Simulation summary

At the PET-OMat-S (machine-learned potential) level, trigonal Al₂Au₂Ni₂TaZr (space group P3m1) (remark: without LO-TO splitting) shows a highest optical phonon frequency at Γ of 326 cm^-1. At the SevenNet-l3i5 (machine-learned potential) level, tetragonal CoAu₂Sr₂O₂Se₂ (space group I4/mmm) (remark: without LO-TO splitting) shows a highest optical phonon frequency at Γ of 332 cm^-1.